[PBE+D3(BJ)] vanadium tin sulfide VSnS₄ (P2/m, No. 10), isolated sheet, thickness 1 layer: work function = 5.97 eV
[RPBE] sodium copper oxide Na₂CuO₂ (Immm, No. 71), (010) surface plane, slab thickness = 4.5 Å (remark: doubtful): work function = 2.03 eV